compound & case & method & remark & ¹⁷O NMR quadrupolar coupling parameter C_Q [MHz] & quadrupolar asymmetry \\
\hline
glassy InGaZnO$_4$ & O atom (of a hydroxyl; neighbours Ga at 1.89 Å (which has 4 O), Ga at 1.89 Å (4 O); H at 1.005 Å; 1.0 Å from the defect) at interstitial H (charge +1; as a hydroxyl; nearest metals Ga at 2.4 Å, Zn at 2.6 Å, Ga at 2.6 Å, Ga at 3.1 Å and Zn at 3.1 Å) & HSE06 on r2SCAN geometries & such values missed their lab check; a learned potential made the glass & 7.12 & 0.48 \\